crystal; space group; system; method; remark; highest-frequency Γ mode without LO–TO splitting [cm⁻¹]
monoclinic ordered HgBr1.5I0.5; Cm; at p = 2 GPa; HSE06+D3; without LO-TO splitting; 235
tetragonal Ta4W; I4/m; -; r2SCAN meta-GGA; without LO-TO splitting; 166
cubic YTiPdCu; F-43m; -; HSE06 hybrid DFT; without LO-TO splitting; 196
In5P2Sb3; I-4m2; -; PET-MAD-S 1.6 (machine-learned potential); without LO-TO splitting; 292